Computed values

kurgantaite (CaSrH₂B₅O₁₀Cl), substitutional Al impurity at the B site (site 5 of 5), 1 in 10; DFT-r2SCAN; a: 6.534 Å; b lattice parameter: 6.443 Å; lattice parameter c: 6.777 Å; mean distance between the dopant and its 4 nearest neighbours: 1.720 Å; volume change per atom: 3.400 %
AlB4N5 (I-4); DFT-HSE06; a: 5.921 Å; lattice parameter c: 3.778 Å
orthorhombic Ga₄PdPt₃Ba₂ (C222); DFT-PBEsol; a: 6.297 Å; b lattice parameter: 6.346 Å; lattice parameter c: 10.23 Å
rhombohedral MoZrN₂ (R-3), substitutional Sc impurity at the Zr site (site 2 of 2), 1 in 12; DFT-r2SCAN; a: 5.152 Å; lattice parameter c: 17.34 Å; mean distance between the dopant and its 6 nearest neighbours: 2.230 Å; volume change per atom: -0.355 %